First-principles data

Task: estimate the rev-vdW-DF2 result for the reaction Ru(acac)2(CO)2(g) + 25/2 O2(g) → Ru(s) + 12 CO2(g) + 7 H2O(g) (acac: acetylacetonate) (remark: this method missed its lab check, putting depositions too far uphill).
Answer: ΔE_elec of reaction -51.24 eV, reaction free energy ΔG(T = 200 °C, p_i = 1 bar for each gas) -54.41 eV, reaction free energy ΔG(T = 300 °C, p_i = 1 bar for each gas) -55.10 eV and reaction free energy ΔG(T = 400 °C, p_i = 1 bar for each gas) -55.79 eV